DFT results

RbPS$_3$ (P2$_1$2$_1$2$_1$, #19) was studied in HSEsol, where its cell volume per atom equals 28 Å³/atom.

Within GGA-PBE, HfW$_2$O$_8$ (hafnium tungstate) (P-3m1, #164) is found to have a cell volume per atom of 18 Å³/atom.